compound	symmetry	theory	lowest Γ-point phonon frequency excluding acoustic modes (imaginary reported as negative) [cm-1]
Cd2ZnTe3	Imm2	MACE-MPA-0 (machine-learned potential)	36.05
BaAl2ZrO6	R32	SevenNet-0 (machine-learned potential)	-227.8